compound	symmetry	case	method	result	measured
MoMn₃B₄	No. 44	-	r2SCAN meta-GGA	density 7.02 g/cm³; energy above competing phases 26 meV/atom; cohesive energy 5.47 eV/atom; states at Fermi level 0.34 per eV per atom	-
sodium manganese trichloride	No. 82	-	r2SCAN+U	largest altermagnetic splitting 0.36 eV; mean altermagnetic splitting 0.067 eV; lead of the best altermagnetic order over the best other 1.3 meV per magnetic atom	-
CeV₂O₇	No. 36	-	r2SCAN meta-GGA	net moment 0.00 μB/atom	-
TiNbV	No. 42	-	r2SCAN meta-GGA	calculated band gap 0.00 eV	-
delafossite cuprous ferrite	No. 166	-	DFT (PBE)	energy of formation -0.90 eV/atom	formation enthalpy = -127.3 kcal/mol, or -1.38 eV/atom (single crystal, 298 K)
CsPd2P2	Cmcm	-	r2SCAN+rVV10	volume 24.3 Å³/atom	-
TcMnAs	P-62m	double counting: fixed, kelvin: 600	PBEsol+DMFT at 600 K with a fixed double counting, paramagnetic	paramagnet's gap by DMFT 0.0 eV; paramagnet's largest lasting local moment along one axis by DMFT 3.5 μB; largest instantaneous local moment along one axis by DMFT 3.63 μB	-
Li2ZnS2	P-4m2	-	HSE06 hybrid DFT	calculated least direct gap 3.86 eV	-
KTlF₄	No. 174	-	HSE06 hybrid DFT	calculated band gap 3.93 eV	-
Na2PtO2	Immm	-	r2SCAN meta-GGA	density 6.71 g/cm³; energy above competing phases -30 meV/atom; cohesive energy 3.95 eV/atom	-
CrNiRh	No. 99	-	r2SCAN meta-GGA	energy of formation -0.03 eV/atom	-
Tl2S	P-3m1	-	vdW-DF-cx	net moment 0.00 μB/atom	-
NiPtF₆	No. 43	-	DFT (PBE)	net moment 0.25 μB/atom	NiPtF6 (phase not stated): saturation moment per atom = 0.138 μB (4.2 K)
Zn3(SO4)2(TeO3)	P1	-	HSE06 hybrid DFT	calculated band gap 5.74 eV	-
defect chalcopyrite HgIn₂Te₄	-	-	HSEsol	energy of formation -0.40 eV/atom	-
Hg₃TeI	No. 12	-	G₀W₀@r2SCAN (with r2SCAN's spin-orbit coupling added)	calculated least direct gap by G0W0 with spin-orbit coupling 1.14 eV; calculated excess of the least direct gap over the band gap by G0W0 with spin-orbit coupling 0.00 eV	-